DFT results

## the reaction SiI3CH3* → CH3* + SiI3* on Si-terminated C49-TiSi2(021) (axes a < c < b)
harmonic transition-state theory on r2SCAN+rVV10//rev-vdW-DF2 results
remark: the same calculation in rev-vdW-DF2 missed its lab check on barriers; a lower path, on which other bonds change too, may exist; only an estimate, as no saddle converged
log10 of the forward rate coefficient in s⁻¹ at 200 °C: 6.5
log10 of the forward rate coefficient in s⁻¹ at 300 °C: 7.7
log10 of the forward rate coefficient in s⁻¹ at 400 °C: 8.5
log10 of the fraction of gas-phase collisions with the surface that lead to reaction at 300 °C: -5.4

## post-reaction complex of the ligand exchange TaBr5 + Al(C2H5)3 → Ta(C2H5)Br4 + Al(C2H5)2Br in the gas phase, in the singlet electronic state
PW6B95-D3(BJ)//ωB97X-D3(BJ) results
remark: not checked against measurements
enthalpy relative to the separated reactants at 298 K: -132.3 kJ mol⁻¹

## amorphous In-Ga oxide (In:Ga = 1:5), O atom (bonded to 2 In and 1 Ga; 3.58 Å from the defect) at an O vacancy holding one H (charge +1; as H on metal; the missing O was bonded to 1 In and 3 Ga; nearest metals Ga at 2.0 Å, In at 2.3 Å, Ga at 2.4 Å, Ga at 2.9 Å and In at 3.6 Å)
DFT-r2SCAN results
remark: not checked against measurements; a learned potential made the glass; without the cell's charged background, about 0.2 eV higher per unit of positive charge; with the core hole its sign may differ
initial-state oxygen 1s core-electron binding energy minus its mean value in the film without defects: -0.25 eV
O 1s binding energy shift in the initial-state approximation, relative to the same atom without the defect: 0.06 eV

## Ga2O3 (amorphous), O atom (neighbours Ga at 1.85 Å (which has 4 O), Ga at 1.86 Å (4 O), Ga at 1.99 Å (4 O); 3.24 Å from the defect) at an O vacancy holding two H (charge +1; as one H on metal and a hydroxyl; the missing O was bonded to 3 Ga; nearest metals Ga at 1.9 Å, Ga at 1.9 Å, Ga at 2.5 Å, Ga at 3.3 Å and Ga at 3.5 Å)
HSE06 on r2SCAN geometries results
remark: not checked against measurements; a learned potential made the glass; this form is never the stable one in HSE06
isotropic ¹⁷O hyperfine constant a_iso: -152 MHz
principal ¹⁷O HFCC (smallest in magnitude): -140 MHz
intermediate-magnitude principal value of the ¹⁷O hyperfine tensor: -140 MHz
principal ¹⁷O hyperfine coupling constant of largest magnitude: -175 MHz

## methylated amorphous SiO2 with 2.8 × 10¹⁴ Si-CH3/cm² and 1.4 × 10¹⁴ OH/cm² (SiOCH model), reaction OH* + iPrOH → OiPr* + H2O (iPrOH = isopropanol), 10 Pa gas pressure, 1.45 nm² cell
transition-state theory on HSE06-D3(BJ)//r2SCAN+rVV10 results
remark: r2SCAN+rVV10 missed its lab check on sticking probabilities; one patch of a glass that a learned potential made; the slab may have a lower form
Arrhenius activation energy of the reaction from the adsorbed state at 250 °C: 1.35 eV
log10 of the rate constant from the adsorbed state in s⁻¹ at 250 °C: -1.5
log10(k_−1/s⁻¹) for the reverse step at 250 °C: 0.2
log10 of the reactive sticking probability at 250 °C: -11.4

## clean m-ZrO2(-111), surface Zr atom (bonded to 6 O, and to Cl of the adsorbate; 1.4 Å below the adsorbate-free surface's top heavy atom; one of 2 alike) beside reacted AlCl3 (split into AlCl2 (on O and Zr) and Cl (on Zr)), coverage 0.75 × 10¹⁴ cm⁻²
r2SCAN ΔSCF on r2SCAN+rVV10 geometries results
remark: its lab check passed, but had no case like this; other products may be lower; less sure for a transition metal in a compound
ΔBE(Zr 3d5/2) vs. the substrate peak: 0.01 eV
Zr 3d5/2 initial-state shift vs. the substrate line: -0.03 eV
relaxation contribution to the Zr 3d5/2 chemical shift with respect to the substrate peak: 0.04 eV

## Nb solute at the Σ11 (332)/[1-10] symmetrical tilt grain boundary of bcc Mo, solute replacing Mo at 0.7 Å from the GB plane, coverage of 1 atom per 0.93 nm²
DFT-r2SCAN results
remark: this method missed its lab check
solute binding energy relative to a substitutional site in bulk Mo, negative if bound: 0.51 eV

## non-crystalline In-Zn oxide of metal composition In:Zn = 1:1, O atom (bonded to 2 In and 1 Zn; to 3 In and 1 Zn without the defect; 3.77 Å from the defect) at interstitial H (charge -1; as H on metal; nearest metals Zn at 1.6 Å, Zn at 1.8 Å, In at 2.6 Å, In at 2.8 Å and Zn at 3.2 Å)
DFT-r2SCAN results
remark: such values missed their lab check; a learned potential made the glass; usually not the lowest form at this charge; includes a lasting rearrangement of the glass
¹⁷O quadrupole coupling C_Q (eQV_zz/h): -3.31 MHz
EFG asymmetry parameter η: 0.89

## Mg2BaGe2 (I4/mmm, No. 139), structure optimized with r2SCAN
r2SCAN + Boltzmann transport with a constant relaxation time results
remark: this method missed its lab check on Hall coefficients for a constant mean free path; the mean Hall coefficient's sign depends on the scattering that is assumed
295 K ordinary Hall coeff. (low field, B along a, − for electrons, + for holes): 11.5 ×10⁻¹⁰ m³/C
ordinary Hall resistivity per unit field ρH/B at 295 K for weak B along c (negative for electron-like conduction): 12.1 ×10⁻¹⁰ m³/C
directionally averaged low-field Hall coefficient R0 at T = 295 K: 11.7 ×10⁻¹⁰ m³/C

## the gas-phase reaction Ni(tfac)2 → Ni(tfac) + tfac, tfac: trifluoroacetylacetonato
CCSD(T)//PBE0-D3(BJ) results
remark: not checked against measurements; a ground state's spin is unsure
enthalpy of bond dissociation at 298 K: 383.9 kJ mol⁻¹

## single gas-phase pair of neutral Mn and In atoms, energies in the center-of-mass system, collision at zero impact parameter, lowest state found
scalar-relativistic MP2 results
remark: not checked against measurements
internuclear separation at closest approach for E = 3000 eV: 0.432 angstrom

## gas-phase DEA channel GaCl(NH3) + e⁻ → Ga(NH3)⁻ (as loosely bound fragments) + Cl
ωB97M-V//ωB97X-D3(BJ) results
remark: not checked against measurements
thermochemical threshold at 0 K: 4.78 eV

## an O vacancy with added Cl near the interface of amorphous Al2O3 on amorphous InGaZnO4, 0.6 Å into the amorphous Al2O3 from interface 1
HISS results
remark: one site in one model; a lower structure may be missing; not checked against measurements
binding energy of Cl relative to a free Cl atom (positive if bound), Fermi level at the VBM of amorphous InGaZnO4: -1.19 eV
Cl binding energy with EF at midgap of a-InGaZnO4 (free-atom reference, positive = bound): 0.59 eV
Eb(Cl) at EF = EC of a-InGaZnO4 (vs. free Cl atom, Eb > 0 means bound): 2.37 eV

## gas-phase ion-pair formation e⁻ + RuCpCl(CO) → RuCl(CO)⁻ + Cp⁺ + e⁻
r2SCAN-D4//ωB97X-D3(BJ) results
remark: not checked against measurements
thermochemical threshold at 0 K: 9.63 eV

## amorphous InGaZnO4 of low density (5.53 g/cm³), O atom (bonded to 2 In and 1 Zn; 3.84 Å from the defect) at an O vacancy holding two H (charge +2; as one H on metal and a hydroxyl; the missing O was bonded to 2 In, 1 Ga and 1 Zn; nearest metals Ga at 1.7 Å, Zn at 2.0 Å, In at 2.6 Å, In at 2.9 Å and Ga at 3.1 Å)
LAK on r2SCAN geometries results
remark: such values missed their lab check; a learned potential made the glass
¹⁷O quadrupole coupling C_Q (eQV_zz/h): 3.28 MHz

## splitting of chemisorbed CHC into adsorbed C2 and a hydrogen adatom on Si-terminated Mo5Si3(110)
r2SCAN+rVV10//rev-vdW-DF2 results
remark: the same calculation in rev-vdW-DF2 missed its lab check; the barrier may be far too high, as the path may not begin at the reactant's lowest pose
intrinsic activation energy of the surface step, from the adsorbed reactant: 1.80 eV

## amorphous Al2O3 with 7.2 OH/nm², Mo(CO)6 adsorbed on a full inhibitor layer of hexafluoroacetylacetone (enol) (bound by Hhfac + OH* → C5HO2F6* + H2O; 2.7 per nm²), less one molecule per cell,, 10 Pa gas pressure, 1.11 nm² cell
transition-state theory on ωB97M-V//r2SCAN+rVV10 results
remark: not checked against measurements; one patch of a glass that a learned potential made; the slab has a lower form; with estimated vibrations
log10 of the equilibrium site occupancy (fraction of sites) by the intact molecule at 250 °C, neglecting reactions: -7.6

## CuAl2 (I4/mcm), I trapped at a vacancy of Cu, I next to 3 Cu and 10 Al, one Al atom moved from its own site to a site of Cu
DFT-r2SCAN results
remark: rough, from a coarse k-mesh
trace of the relaxation volume tensor: 25.3 Å3

## Hdmpd adsorbed on Ru(10-15), Hdmpd: 2,4-dimethyl-1,3-pentadiene
detailed balance with unit sticking on optB88-vdW//rev-vdW-DF2 results
remark: the same calculation in rev-vdW-DF2 missed its lab check on binding energies
log10 k_des(200 °C) in s⁻¹: -14.7
log10 k_des(300 °C) in s⁻¹: -8.9
log10 k_des(400 °C) in s⁻¹: -4.8

## 2×1-reconstructed Si0.5Ge0.5(100) surface, one Cl per dimer atom, etch step (*Ge)(*Si)SiCl2 → the surface without it + SiCl2(g) (SiCl2 leaving; once the site has reacted with 1 HCl), simulation cell with a 1.22 nm² cross-section parallel to the surface
HSE06-D3(BJ)//r2SCAN+rVV10 results
remark: not checked against measurements; includes the strain of a crowded layer; one random arrangement of the alloy; the product is barely a minimum
surface reaction energy before product desorption: 2.26 eV

## hydroxylated monoclinic HfO2 (-111) facet with 2.3 terminal OH and 2.3 μ-OH groups per nm², surface O atom (bonded to 3 Hf, and to Mo of the adsorbate; 1.5 Å below the adsorbate-free surface's top heavy atom) beside the adsorbed product of the step O-MoO2Cl* + H2O → O-MoO2(OH)* + HCl (earlier: MoO2Cl2 binds at O-H and loses Cl as HCl), coverage 0.76 × 10¹⁴ cm⁻²
HSE06 ΔSCF on r2SCAN+rVV10 geometries results
remark: its lab check passed, but had no case like this; the product may have lower forms
EB(O 1s) (adsorbate-free surface E_vac = 0, calibrated to one experimental line): 535.31 eV
ΔBE(O 1s) vs. the substrate peak: 0.11 eV

## bare TiN(100), reaction phenol → OPh* + H* (by O-H scission, with the H going to the surface's N), 1.16 nm² cell, gas at 10 Pa
transition-state theory on r2SCAN+rVV10 results
remark: this method missed its lab check on sticking probabilities; the product can fall back, so it assumes a further step that takes 1 s
log10 of the net turnover frequency in s⁻¹ at 150 °C, neglecting competing reactions: 3.0
log10 of the net turnover frequency in s⁻¹ at 250 °C, neglecting competing reactions: -0.1
log10 of the net turnover frequency in s⁻¹ at 350 °C, neglecting competing reactions: -2.2
log10 of the net turnover frequency in s⁻¹ at 450 °C, neglecting competing reactions: -3.8

## otherwise H-passivated Si(110) surface, reaction GeH3CH3(g) → GeH2CH3* + H* (dissociative adsorption) at two bonded surface atoms (bare Si and bare Si), cell cross-section 1.25 nm² parallel to the surface
transition-state theory on rev-vdW-DF2//r2SCAN+rVV10 results
remark: r2SCAN+rVV10 missed its lab check on barriers
log k (base 10, s⁻¹) referenced to the adsorbed state, T = 800 °C: 10.4
log k (base 10, s⁻¹) referenced to the adsorbed state, T = 1000 °C: 10.8

## second intermediate in the aqueous cleavage of the Si-N bond of Si(CH3)(OH)2-NHSiH3 (a cluster model of SiCN) by HF with H3O⁺, 3 further explicit waters, etchant at 1 mol/L, its parts already together, associative path; at this point: adduct
B3LYP-D4/C-PCM results
Si-N bond distance (bond to the leaving group): 2.026 angstrom
new Si–F bond length: 1.700 angstrom
angle of the new bond relative to the bond to the leaving group: 172 °